Compound & Space group & Case & Functional & Remark & ΔE_sub [eV] \\
\hline
Zn₂HgS₃ & No. 156 & phosphorus replacing sulfur (site 5 of 6), substituted fraction x = 1/18 & PET-OMAD-S (machine-learned potential) & - & 1.44 \\
cubic SnSrO₃ & - & bismuth replacing tin, substituted fraction x = 1/8 & PBE+D3(BJ) & doubtful: it includes the strain energy of another functional's geometry & 3.17 \\
Na3Li3Bi2 & P-6m2 & Se substituting for Bi (next to 2 Li and 9 Na), 1 in 6 & revPBE+D3(BJ) & doubtful: it includes the strain energy of another functional's geometry & -1.17 \\
GaIn₃N₄ & No. 215 & hafnium replacing indium, substituted fraction x = 1/12 & optB88-vdW & doubtful: it includes the strain energy of another functional's geometry & -4.06 \\